[HISS] threefold-coordinated C atom with one dangling bond and three Si neighbours, near the interface between SiO2 and the polar (0001) and (000-1) faces of 4H-SiC (model no. 4), 0.9 Å into the 4H-SiC from interface 2, the C face, (000-1), of 4H-SiC against SiO2 (remark: one site in one model; the same calculation in HSE06 failed its lab check): 0/-1 CTL referenced to the 4H-SiC VBM = 1.97 eV
[HSE] near-interface Si dangling bond with three C back-bonds at Al2O3/4H-SiC(0001), 0.9 Å into the 4H-SiC from interface 1, the Si face, (0001), of 4H-SiC against Al2O3 (remark: one site in one model; this method failed its lab check): +1/0 CTL referenced to the 4H-SiC VBM = 1.65 eV, 0/-1 CTL referenced to the 4H-SiC VBM = 2.55 eV